When polar orthorhombic (Pca21) ZrO2 with La on 6.25% of the cation sites, compensating vacancies on 1.56% of the O sites and uncompensated vacancies on 3.12% of the O sites (stress-free, one quasi-random Zr30La2O61 cell, uniform polarization reversal with oxygen crossing the cation planes, through Pbcm) is calculated with r2SCAN (remark: not checked against measurements; an electronic state is unsure), the energy of the reversed state relative to the start, with the dopants left in place is 5.2 meV per formula unit and the spontaneous polarization (half the charge switched along c) is 70.5 μC/cm². We ran LDA on polar orthorhombic HfO₂ (Pca2₁) with C on 3.12% of anion sites, charge-compensated by vacancies on 3.12% of O sites (zero stress, Hf₃₂C₂O₆₀ supercell, homogeneous switching with the polar and spacer layers exchanging roles) (remark: not checked against measurements; an electronic state is unsure) and found that its energy of the reversed state relative to the start, with the dopants left in place is 42.5 meV per formula unit and its spontaneous polarization (half the charge switched along c) is 48.4 μC/cm². When cation-codoped polar orthorhombic Hf₀.₅Zr₀.₅O₂ containing Y (3.12% of cation sites) and P (3.12% of cation sites) (unstressed, one Hf₁₅Zr₁₅YPO₆₄ SQS, uniform polarization inversion, polar → tetragonal → reversed polar) is calculated with r2SCAN+rVV10 (remark: not checked against measurements), the energy of the reversed state relative to the start, with the dopants left in place is -4.6 meV per formula unit and the spontaneous polarization (half the charge switched along c) is 42.1 μC/cm². When vacancy-compensated Sc-doped Pca2₁ HfO₂, Sc on 12.5% of cation sites and vacancies on 3.12% of O sites (0% biaxially strained (111) film, disorder represented by a single Hf₂₈Sc₄O₆₂ SQS, concerted polarization flip, polar and spacer layers exchanging roles) is calculated with r2SCAN+rVV10 (remark: not checked against measurements), the energy of the reversed state relative to the start, with the dopants left in place is 27.5 meV per formula unit, the spontaneous polarization (half the charge switched along c) is 44.8 μC/cm² and the spontaneous polarization (normal to the film) is 26.1 μC/cm². When wurtzite Al₀.₆₇Sc₀.₃₃N co-doped with Ca (4.17% of cation sites) and Ti (4.17% of cation sites) (fully relaxed, one Al₂₈Sc₁₆Ti₂Ca₂N₄₈ SQS, uniform switching through the layered hexagonal (P6_3/mmc) structure) is calculated with r2SCAN+rVV10 (remark: not checked against measurements), the energy of the reversed state relative to the start, with the dopants left in place is 13.6 meV per formula unit and the spontaneous polarization (half the charge switched along c) is 106.2 μC/cm².